Simulation summary

formula; symmetry; system; theory; remark; result
IGZO; P2/m; oxygen–aluminum defect pair (O_i–Al_Ga), row-ordered Ga/Zn, charge state 0, at the O site coordinated to 1 Ga (1.94 Å) and 3 In (2.21–2.23 Å); DFT (r2SCAN); such values missed their lab check, which had only other elements; "In 3d EB(defective) − EB(pristine) in the initial-state picture for an atom 3.0 Å from the defect centre -0.04 eV; initial-state In 3d core-level binding-energy shift relative to the perfect crystal, averaged over 2 atoms 3.5 Å from the defect center -0.08 eV; Ga 2p EB(defective) − EB(pristine) in the initial-state picture for an atom 3.5 Å from the defect centre -0.11 eV; initial-state Zn 2p core-level binding-energy shift relative to the perfect crystal, averaged over 2 atoms 3.8 Å from the defect center 0.00 eV"
bixbyite In2O3; Ia-3; S on O's site, charge +2; DFT (r2SCAN); such values missed their lab check, which had only other elements; "In 3d EB(defective) − EB(pristine) in the initial-state picture for an atom 3.5 Å from the defect centre 0.62 eV; In 3d EB(defective) − EB(pristine) in the initial-state picture for an atom 4.2 Å from the defect centre 0.93 eV"
zinc-blende InP; F-43m; interstitial O, charge 0; DFT (r2SCAN); "such values missed their lab check, which had only other elements; one k-point can split like atoms by about 0.3 eV"; "In 3d EB(defective) − EB(pristine) in the initial-state picture for an atom 3.5 Å from the defect centre -0.18 eV; P 2p EB(defective) − EB(pristine) in the initial-state picture for an atom 3.7 Å from the defect centre 0.02 eV; In 3d EB(defective) − EB(pristine) in the initial-state picture for an atom 3.8 Å from the defect centre 0.06 eV; P 2p EB(defective) − EB(pristine) in the initial-state picture for an atom 3.8 Å from the defect centre 0.02 eV; In 3d EB(defective) − EB(pristine) in the initial-state picture for an atom 3.9 Å from the defect centre 0.06 eV; P 2p EB(defective) − EB(pristine) in the initial-state picture for an atom 3.9 Å from the defect centre 0.08 eV"
CuAu-I ordered In0.5Ga0.5As; P-4m2; indium–arsenic divacancy (Vac_In–Vac_As), (001) layers occupied alternately by In and Ga (in practice a mostly random solid solution), charge q = 0; DFT (r2SCAN); "such values missed their lab check, which had only other elements; one k-point can split like atoms by about 0.3 eV"; "In 3d EB(defective) − EB(pristine) in the initial-state picture for an atom 3.6 Å from the defect centre 0.74 eV; initial-state Ga 2p core-level binding-energy shift relative to the perfect crystal, averaged over 2 atoms 3.7 Å from the defect center 0.55 eV; Ga 2p EB(defective) − EB(pristine) in the initial-state picture for an atom 4.2 Å from the defect centre -0.18 eV; initial-state In 3d core-level binding-energy shift relative to the perfect crystal, averaged over 2 atoms 4.2 Å from the defect center -0.15 eV; In 3d EB(defective) − EB(pristine) in the initial-state picture for an atom 5.0 Å from the defect centre -0.18 eV; initial-state Ga 2p core-level binding-energy shift relative to the perfect crystal, averaged over 2 atoms 5.2 Å from the defect center -0.30 eV"